First-principles data

Formula & Method & Remark & Single-path hopping rate in the most favourable direction at 25 °C [s⁻¹] & Single-path hopping rate in the most favourable direction at 100 °C [s⁻¹] & Single-path hopping rate in the most favourable direction at 250 °C [s⁻¹] & Single-path hopping rate in the most favourable direction at 400 °C [s⁻¹] \\
\hline
single Ru adatom on the W(110) surface alloy with 25 at.% Ni in the outermost layer & transition-state theory on r2SCAN+rVV10 & not checked against measurements; the added element's arrangement is assumed & 0.00056 & 0.76 & 2900 & 280000 \\
single Ru adatom on clean AlN(10-10) & transition-state theory on rev-vdW-DF2 with r2SCAN+rVV10's prefactor & the same calculation in r2SCAN+rVV10 missed its lab check on barriers; assumes that the spin changes freely along the path; functionals disagree on its spin; the prefactor is assumed, and may be tenfold off & 15 & 2500 & 810000 & 2e+07 \\
single ruthenium adatom on ruthenium (0001) with palladium on a quarter of the top-layer lattice sites & transition-state theory on r2SCAN+rVV10 & not checked against measurements; the added element's arrangement is assumed & 4.9e-09 & 8.5e-05 & 5.7 & 2700 \\
single W adatom on the Mo(110) surface alloy with 25 at.% Si in the outermost layer & transition-state theory on RPBE with r2SCAN+rVV10's prefactor & not checked against measurements; the added element's arrangement is assumed & 0.00011 & 0.22 & 1300 & 160000 \\